First-principles data

La3LuW6O24 (P1) / DFT (r2SCAN) / median energy of optical transitions: 8.429 eV / energy relative to the composition-weighted average of La₂W₃O₁₂ and Lu₂W₃O₁₂ in their C2/c forms: 7.263 meV/atom
Nb-Pd-Ag compound NbPd₅Ag₂ (#69) / MGGAC / average DOS within approximately ±0.4 eV of the Fermi level: 0.461 states/eV per atom
A15 V₃Ir, point defect Pb(Ir), with 12.5% lead / r2SCAN+rVV10 / average DOS within approximately ±0.4 eV of the Fermi level: 0.833 states/eV per atom
Mo-Pt-Pd compound MoPt₃Pd₃ (#176) / hybrid DFT (HSE06) / calculated Eg: 0.0 eV
Sc₈InS₄ (scandium indium sulfide) (#87), point defect V(Sc)⁰ (site 1 of 2), supercell of 26 atoms / DFT (PBEsol) / average DOS within approximately ±0.4 eV of the Fermi level: 0.745 states/eV per atom
V-Sn compound VSn₂ (#180), (0001) slab, thickness t = 7.3 Å / DFT (PBEsol) / average DOS within approximately ±0.2 eV of the Fermi level: 1.163 states/eV per atom / spin polarization P close to the Fermi level: 38.26 % / largest atomic spin magnetic moment: 2.159 Bohr magnetons
La2SnSe5, (100) film, about 12 Å thick (on the ordered crystal's own axes), with S for the outermost Se / TM (remark: doubtful) / electron work function: 5.2 eV
Y3Ir2AgIn3 (P-62m) / PET-OMat-S (machine-learned potential) / heat of formation: -0.6 eV per atom
ordered In₀.₄Al₀.₆N (#160), point defect V(N)⁰ (site 4 of 5), supercell of 40 atoms / hybrid DFT (HSE06) (remark: doubtful) / calculated widest gap in the density of states around EF: 1.777 eV / total spin magnetic moment of the cell: 1 Bohr magnetons
Ta-Ag compound Ta₂Ag (#2) / hybrid DFT (HSE06) / calculated Eg: 0.0 eV
(110) chalcopyrite zinc tin nitride surface (#122), thickness t = 10.0 Å / DFT (PBEsol) / E_vac − E_CBM: 5.0 eV
SeS₇ (#1) / rev-vdW-DF2 / average distance between S and its 2 nearest neighbours: 2.131 Å
Ag₂V₃S₆Te (#189) / PBEsol+DMFT / maximum PM-phase persistent d-shell moment: 0.302 Bohr magnetons / instantaneous d-shell moment (maximum over sites): 1.828 Bohr magnetons / ratio of the quasiparticle effective mass to the band mass: 1.336
Y-Ni-In compound Y₆NiIn₂ (#189), point defect Lu(Y) (14-fold site), 1/18 substitution / DFT (PBEsol) / average DOS within approximately ±0.4 eV of the Fermi level: 1.284 states/eV per atom
NaCl-type indium monophosphide, point defect Pd(In), 1/16 substitution / BLYP (remark: doubtful: it includes the strain energy of another functional's geometry) / substitution energy E_sub: -0.4 eV
A15 Mo3Pt (Pm-3n), W substituting for Mo, 1 in 24 / PET-OMat-S (machine-learned potential) / substitution energy E_sub: 0.2 eV
Hf₃ZrC₂N₂ (#12) / DFT (PBEsol) / average DOS within approximately ±0.2 eV of the Fermi level: 0.236 states/eV per atom
ordered ZnS₀.₄Te₀.₆ (#119), point defect Ga(Zn) (next to 4 S), 1/15 substitution / DFT (PBEsol) / substitution energy E_sub: 1.3 eV
Cd₃Hg₂S₄Se (#119) / PET-MAD-S 1.6+D3(BJ) (machine-learned potential) / atomic volume: 26 Å³/atom
Mn-Co-Pt-Ni compound Mn₂CoPtNi₈ (#10), point defect Al(Ni) (site 2 of 5), with 6.25% aluminum / hybrid DFT (HSE06) / average DOS within approximately ±0.4 eV of the Fermi level: 0.223 states/eV per atom / spin polarization P close to the Fermi level: -21.91 % / total spin magnetic moment of the cell: 33.26 Bohr magnetons / largest atomic spin magnetic moment: 4.018 Bohr magnetons
Nb-Ni compound Nb₈Ni (#139), (100) slab, thickness t = 14.3 Å / hybrid DFT (HSE06) / calculated Eg: 0.0 eV
B20 ruthenium monosilicide, point defect Cr(Ru), 1/16 substitution / DFT (PBEsol) / total spin magnetic moment of the cell: 2 Bohr magnetons / largest atomic spin magnetic moment: 1.532 Bohr magnetons
Ag2CuInS4 (I-4) / r2SCAN+D3(BJ)-ATM (remark: doubtful: it includes the strain energy of another functional's geometry) / heat of formation: -0.4 eV per atom
Ti-Co compound TiCo (#63), (001) slab, thickness t = 7.9 Å / hybrid DFT (HSE06) / average DOS within approximately ±0.2 eV of the Fermi level: 0.385 states/eV per atom